DFT results

amorphous Ga-Zn-O with Ga:Zn = 5:1, Ga atom (with a share of the trapped electrons; neighbours O at 1.83, 1.88 and 1.98 Å; nearest metal Ga at 2.44 Å; 1.7 Å from the defect) at an O vacancy holding one H (charge -1; as H on metal; the missing O was bonded to 3 Ga; nearest metals Ga at 1.5 Å, Ga at 1.7 Å, Ga at 1.9 Å, Ga at 3.3 Å and Ga at 3.5 Å)
functional: LAK on r²SCAN geometries
remark: such values missed their lab check; a learned potential made the glass; metals trap two of the electrons, and in HSE06 such forms are almost never as stable as charge +1
⁷¹Ga quadrupolar coupling constant C_Q: 27.9 MHz
quadrupole asymmetry parameter η: 0.64

H–N bond cleavage in adsorbed NH, leaving H* and N*, on Al$_{3}$Ta(110) with Al termination
functional: harmonic transition-state theory on RPBE//rev-vdW-DF2
log10 of the forward rate coefficient in s⁻¹ at 200 °C: -3.1
log10 of the forward rate coefficient in s⁻¹ at 300 °C: -0.2
log10 of the forward rate coefficient in s⁻¹ at 400 °C: 1.8
log10 of the reverse rate constant in s⁻¹ at 300 °C, per site at unit coverages: 7.3

1T-tantalum carbosulfide, r2SCAN structure
functional: r²SCAN + Boltzmann transport with a constant mean free path
remark: not checked against measurements; without dispersion, so weakly bound layers or chains may lie too far apart
three-axis average of the transverse orbital MR at a field-mean free path product of 100 T nm: 1.8 %
three-axis average of the transverse orbital MR at a field-mean free path product of 1000 T nm: 60 %
orbital magnetoresistance with field parallel to current (average of three axes, B times mean free path = 100 T nm): 1.5 %
orbital magnetoresistance with field parallel to current (average of three axes, B times mean free path = 1000 T nm): 22 %

Si dangling bond (backed by three O) with added OH near the interface of SiO2 on the polar faces of 4H-SiC, 4.6 Å into the amorphous SiO2 from interface 1, the Si face, (0001), of 4H-SiC against SiO2
functional: r2SCAN
remark: one site in one model; the site was built around H, so may be tight; a lower structure may be missing; not checked against measurements
passivation reaction energy (negative if exothermic) exchanging atoms with O2 molecules and H2 molecules (Fermi level at mid-gap of 4H-SiC): -5.30 eV
passivation reaction energy (negative if exothermic) from H2O, releasing 1/2 H2 (Fermi level at mid-gap of 4H-SiC): -2.82 eV